DFT results

With r2SCAN, we obtain for YCuSi in P63/mmc a phonon-limited resistivity at 300 K along the best direction in r2SCAN of 36.49 μΩ cm, a ratio of the highest to the lowest resistivity by direction in r2SCAN of 2.53, a phonon-limited resistivity at 77 K by Ziman's formula in r2SCAN of 6.21 μΩ cm, a rise of the phonon-limited resistivity with temperature at 300 K in r2SCAN of 0.37 % per K, a Drude lifetime of the electrons at 300 K in r2SCAN of 13.3 fs and a plasma energy in r2SCAN of 2.84 eV.
With r²SCAN, of the electrons alone, at long wavelengths, we obtain for TlBF4 in I41/amd a refractive index of 1.478 and a birefringence of 0.036.
With HSE06, we obtain for Rb2BaO2 in P-3m1 a volume of 27.5 Å³ per atom.
Calculations on gamma′-GaSe in R-3m with DD-r²SCANH with spin-orbit coupling yield an excess of the least direct gap over the band gap by DD-r2SCANH of 0.00 eV.
Calculations on Li2Mg2HfSe5 in C2/m with r2SCAN (remark: without LO-TO splitting) yield a top optical phonon of 261 cm⁻¹.
With r2SCAN, we obtain for LiAuAl in P63/mmc a width of the hyperbolic range of photon energy of 0.00 eV, a chroma C* of 10, a lightness L* of 90, a redness a* of -3, a yellowness b* of 10 and a least plasma energy over polarisations of 7.24 eV.
Calculations on Zn2SeCl2 in I-4m2 with r²SCAN+rVV10 yield a volume of 23.3 Å³ per atom.
Calculations on MnP-type WP in Pnma with PBEsol yield a ratio of the highest to the lowest resistivity by direction of 2.29, a phonon-limited resistivity at 300 K along the best direction of 25.33 μΩ cm and a resistivity at 300 K of a square wire 8 nm wide of 37.1 μΩ cm.
Calculations on InSbO4 in Cmmm with HSE06 yield an energy of formation of -1.51 eV per atom.
Calculations on LiTe2Cl3 in C2/m with HSE06 yield a calculated band gap of 1.30 eV.
With PBEsol, we obtain for AuGaTe2 in I-42d a volume of 29.5 Å³ per atom.
Calculations on Hg6(B3O6)(AsO4) in R3 with PBEsol yield an energy of formation of -1.24 eV per atom.
With r2SCAN, we obtain for K2SiOTe2 in Cmc21 an energy of formation of -1.45 eV per atom.
Calculations on CsBiPtO3 in C2/m with HSE06 yield a calculated least direct gap of 2.70 eV.
Calculations on BaCuH in P4/nmm with r²SCAN+rVV10 yield a density of 5.28 g/cm³, a cohesive energy of 2.97 eV/atom and a states at Fermi level of 0.395 per eV per atom.
Calculations on LaRe4Ge2 in Cmmm with r²SCAN, quasi-harmonic to first order yield a mean linear thermal expansion at 300 K by r2SCAN of 5.5 10⁻⁶/K, a mean linear thermal expansion from 300 to 1000 K by r2SCAN of 5.6 10⁻⁶/K, a mean Grüneisen parameter at 300 K by r2SCAN of 1.23 and a thermal pressure coefficient at 300 K by r2SCAN of 2.69 MPa/K.
With r²SCAN+U, we obtain for LiMnBr3 in R-3 (remark: or more) an electron mass in the heaviest direction of 50 mₑ and a hole mass in the heaviest direction of 50 mₑ.
Calculations on CsIO3 in R3m (gap: HSE06, wavelength: 589, thickness: 500) with an independent-particle absorption spectrum (r²SCAN+rVV10, shifted to HSE06's gap) yield a calculated height of the onset of absorption above the band gap of 0.01 eV, a refractive index at 589 nm of 1.94 and a birefringence at 589 nm of 0.192.
With r2SCAN, we obtain for LaCuAl3 in I4mm a resistivity at 300 K of 14.3 μΩ cm.
With Boltzmann equation in PET-MAD, on a structure that the potential relaxed and DFT didn't, we obtain for CsZnAs in P4/nmm (temperature: 300) a mean lattice thermal conductivity at 300 K by the Boltzmann equation in a learned potential of 1.37 W/(m K), a lattice thermal conductivity in its best direction at 300 K by the Boltzmann equation in a learned potential of 1.63 W/(m K), a lattice thermal conductivity in its worst direction at 300 K by the Boltzmann equation in a learned potential of 0.85 W/(m K), a ratio of the best direction's lattice thermal conductivity to the worst's at 300 K by the Boltzmann equation in a learned potential of 1.92, a mean lattice thermal conductivity with one isotope of each element at 300 K by the Boltzmann equation in a learned potential of 1.37 W/(m K) and a mean width of the phonons, as a share of their frequency, at 300 K by the Boltzmann equation in a learned potential of 3.9 %.
Calculations on LaTh3C8 in C2 with r²SCAN+rVV10 yield a spin polarisation of the current, negative for the minority spin of 0.0 %, a root-mean-square Fermi velocity of 6.53 10⁵ m/s, a lowest plasma frequency of any direction of 2.69 eV, a resistivity times mean free path of 15.1 10⁻¹⁶ Ω m², a resistivity times mean free path, along the best axis of 11.3 10⁻¹⁶ Ω m² and a resistivity times mean free path, along the worst axis of 44.2 10⁻¹⁶ Ω m².
Calculations on LiY3SiSe6S in P63 with r2SCAN yield a calculated band gap of 2.41 eV.
Calculations on ScHIBr in Cmc21 with HSE06+D3 yield a volume of 20.4 Å³ per atom.
Calculations on SrPbI4 in Pmc21 with r2SCAN yield an electronic permittivity of 5.56.
Calculations on Na2TiO3 in C2/c with r2SCAN (remark: without LO-TO splitting) yield a top optical phonon of 801 cm⁻¹.
Calculations on LuGeF7 in P21 with r2SCAN yield a net moment of 0.00 μB per atom.
Calculations on defect chalcopyrite ZnGa2Se4 in I-4 (temperature: 300, bands: hse06, carriers: holes, doping: 19) with perturbation theory (r²SCAN) yield an electronic permittivity, as AMSET was given it of 6.8.
In experiments on GaPO4 (α, P3121), the static permittivity is 6.1 (single crystal, along a, 298 K). With r2SCAN, we obtain for GaPO4 in I-4 a static permittivity of 4.4.
Calculations on Hf5N4Se4 in P2/m (temperature: 300) with Boltzmann equation in PET-MAD, on a structure that the potential relaxed and DFT didn't yield a share of the lattice thermal conductivity that is tunnelling between modes at 300 K by the Boltzmann equation in a learned potential of 2 %, a share of the heat-carrying phonons' scattering that is by four-phonon collisions at 300 K by the Boltzmann equation in a learned potential of 5 % and a free path beyond which half of the heat is carried at 300 K by the Boltzmann equation in a learned potential of 35.6 nm.
With r²SCAN+rVV10, we obtain for ordered K0.5Li0.5AlSb in P-6m2 a volume of 26.9 Å³ per atom.
With r²SCAN+rVV10 with independent particles and HSE06's gap, at long wavelengths, we obtain for CrCl2 in P42/mnm (gap: HSE06, wavelength: 589, thickness: 500) a long-wave refractive index by independent particles of 1.90 and a long-wave birefringence by independent particles of 0.032.
With the Bethe-Salpeter equation for an X-ray absorption spectrum (on r²SCAN's bands), we obtain for scheelite-type RbIO4 a cross-section at the first peak of the O K edge by the Bethe-Salpeter equation of 3.182 Mb.